three-step thermal ALD of CoSi₂ on cobalt/silicon-terminated CoSi₂(110) with Co(acac)3, SiHCl₃ and H₂ pulsed in that order (doses: 10 Pa for 2 s then 100 Pa for 10 s then 100 Pa for 10 s, with 5 s purges, acac: acetylacetonate) was studied in a mean-field microkinetic model on optB88-vdW//rev-vdW-DF2 (worse than guessing on published processes) (remark: this model missed its lab check; the model has no sink for the precursor's carbon, so any that stays limits growth; some by-products' volatility is assumed; saturation is unsure, as dense layers rebuild the surface; etching, with solid SiO2 favoured; that may be false, as this functional puts deposition too far uphill; etching may be this functional's error), where its net Co growth per cycle (400 °C) equals -0.38 atoms/nm² and its net Si growth per cycle (400 °C) equals -0.75 atoms/nm².
Within a mean-field microkinetic model on RPBE//rev-vdW-DF2 (worse than guessing on published processes), thermal ALD of Co on Co(0001) from Co(iPr-amd)2, then B2H6 (doses: 10 Pa for 2 s then 100 Pa for 10 s, with 5 s purges, iPr-amd: N,N'-diisopropylacetamidinate) (remark: this model missed its lab check; the precursor already loosens a ligand as it lands; the model has no sink for the precursor's carbon, so any that stays limits growth; the precursor may be bound too weakly, as this method favours another spin; saturation is unsure, as dense layers rebuild the surface; no growth of Co, with solid B favoured; that may be false, as this functional puts deposition too far uphill) is found to have a net Co growth per cycle (100 °C) of 0.00 atoms/nm², a net Co growth per cycle (200 °C) of 0.00 atoms/nm², a net Co growth per cycle (300 °C) of 0.00 atoms/nm² and a net Co growth per cycle (400 °C) of 0.00 atoms/nm².